Calculated properties

1. CaCdSe2 in P4/mmm: PBEsol Debye temperature derived from elastic moduli 273.1 K
2. Sr2TeH2 in I4/mmm: LDA orientationally averaged effective hole mass (harmonic average) 0.578 m₀
3. SnAsS<sub>3</sub> in #148: r²SCAN+rVV10 E<sub>f</sub> -0.23 eV/atom
4. rock salt cadmium monosulfide in #225, ε<sub>biax</sub> = +3% in the (111) plane, all other strains zero: r2SCAN average nearest-neighbour interatomic distance 2.785 Å, shortest center-to-vertex distance in the S coordination polyhedron 2.785 Å, longest S bond length in the first coordination shell 2.785 Å
5. TiNbSi in I4mm: r2SCAN resistivity ρ at 300 K 45.0 uOhm cm
6. GaK<sub>3</sub>P<sub>2</sub>O<sub>8</sub> in #12: MGGAC average electron effective mass 0.53 m₀
7. Tl<sub>2</sub>MoNaF<sub>6</sub> in #225: PBEsol+SOC magnetization M 0.30 μ_B/atom
8. SnB<sub>2</sub>TiS<sub>6</sub> in #148, +0.5% biaxial strain parallel to (0001): HSEsol atomic volume 19.6 Å3/atom
9. Al<sub>2</sub>CO (aluminium monoxycarbide) in #122, -2% uniaxial strain parallel to [100]: r2SCAN theoretical electronic band gap 2.28 eV
10. Ga2NP in Pmc21, on the lattice of Al2NP: M06-HF theoretical electronic band gap 6.32 eV
11. CaGeS<sub>2</sub> in #6: PBEsol average electron effective mass 0.20 m₀
12. HfY<sub>2</sub>Mg<sub>3</sub> in #123: PBEsol theoretical electronic band gap 0.00 eV